Simulation summary

With HSE06 hybrid DFT, we obtain for Mo_Al in rhombohedral lanthanum aluminate (R-3c) a nearest-neighbour Mo–O distance, charge state +3 of 1.89 Å, a displacement of Mo from the lattice site in charge state +3 of 0.00 Å, a nearest-neighbour Mo–O distance, charge state +2 of 1.88 Å, a displacement of Mo from the lattice site in charge state +2 of 0.00 Å, a nearest-neighbour Mo–O distance, charge state +1 of 1.96 Å and a displacement of Mo from the lattice site in charge state +1 of 0.00 Å.